Calculated properties

When an In atom (neighbours O at 2.17, 2.17, 2.20, 2.23 and 2.34 Å; H at 1.93 Å; nearest metal Ga at 3.05 Å; 1.93 Å from the defect) at an O vacancy holding two H (charge +2; as one H on metal and a hydroxyl; the missing O was bonded to 2 In and 2 Zn; nearest metals In at 2.1 Å, In at 2.1 Å, Zn at 2.2 Å, Zn at 2.5 Å and Ga at 3.4 Å) in amorphous InGaZnO₄ generated with a cooling rate of 3 K/ps is calculated with r²SCAN (remark: not checked against measurements; a learned potential made the glass; without the cell's charged background, about 0.2 eV higher per unit of positive charge; with the core hole its sign may differ), the ΔEB(In 1s, initial state) with respect to the pristine-film In average is 0.74 eV and the defect-induced initial-state shift in the In 1s binding energy of the same atom is 0.41 eV. When an In atom (neighbours O at 2.12, 2.12, 2.14, 2.18 and 2.19 Å; nearest metal In at 3.10 Å; 3.3 Å from the defect) at interstitial H (charge +1; as a hydroxyl; nearest metals In at 2.4 Å, In at 2.6 Å, Ga at 3.0 Å, In at 3.1 Å and In at 3.3 Å) in amorphous In-Ga-Zn oxide (In:Ga:Zn = 3:2:1) is calculated with r²SCAN (remark: not checked against measurements; a learned potential made the glass; without the cell's charged background, about 0.2 eV higher per unit of positive charge; with the core hole its sign may differ), the ΔEB(In 1s, initial state) with respect to the pristine-film In average is 0.26 eV and the defect-induced initial-state shift in the In 1s binding energy of the same atom is 0.14 eV. We ran r²SCAN on an In atom (bonded to 5 O; 3.90 Å from the defect) at an O vacancy holding two H (charge 0; as two H on metals; the missing O was bonded to 2 In and 1 Ga; nearest metals In at 1.8 Å, Ga at 2.0 Å, In at 2.9 Å, Zn at 3.1 Å and In at 3.3 Å) in amorphous 3:1:1 indium-gallium-zinc oxide (remark: not checked against measurements; a learned potential made the glass; includes a lasting rearrangement of the glass; with the core hole its sign may differ) and found that its ΔEB(In 1s, initial state) with respect to the pristine-film In average is 0.23 eV and its defect-induced initial-state shift in the In 1s binding energy of the same atom is -0.15 eV. We ran r²SCAN on an In atom (bonded to 6 O; 3.94 Å from the defect) at an O vacancy holding one H (charge +1; as H on metal; the missing O was bonded to 3 In and 1 Zn; nearest metals In at 2.1 Å, In at 2.2 Å, In at 2.5 Å, Zn at 2.7 Å and In at 3.6 Å) in non-crystalline In-Zn oxide of metal composition In:Zn = 2:1 (remark: not checked against measurements; a learned potential made the glass; includes a lasting rearrangement of the glass; without the cell's charged background, about 0.2 eV higher per unit of positive charge; with the core hole its sign may differ) and found that its ΔEB(In 1s, initial state) with respect to the pristine-film In average is 0.10 eV and its defect-induced initial-state shift in the In 1s binding energy of the same atom is -0.12 eV. When an In atom (bonded to 6 O; 3.40 Å from the defect) at an O vacancy holding two H (charge +2; as one H on metal and a hydroxyl; the missing O was bonded to 2 In and 1 Ga; nearest metals Ga at 1.9 Å, In at 2.2 Å, In at 2.2 Å, In at 3.4 Å and In at 3.7 Å) in non-crystalline In-Ga oxide of metal composition In:Ga = 2:1 is calculated with r²SCAN (remark: not checked against measurements; a learned potential made the glass; without the cell's charged background, about 0.2 eV higher per unit of positive charge; with the core hole its sign may differ), the ΔEB(In 1s, initial state) with respect to the pristine-film In average is -0.22 eV and the defect-induced initial-state shift in the In 1s binding energy of the same atom is -0.02 eV.